Calculated properties

crystal	functional	Ta-N distance in the transition state (breaking bond) [Å]	magnitude of the transition state's imaginary frequency (rigid slab) [cm-1]	net Bader charge on the adsorbate in the transition state [e]	zero-point correction to the forward barrier [eV]
reaction Ta(N(CH3)2)2(NH2)* → Ta(N(CH3)2)2* + NH2* on N-terminated ε-TaN(10-11)	rev-vdW-DF2	2.89	150	0.19	-0.04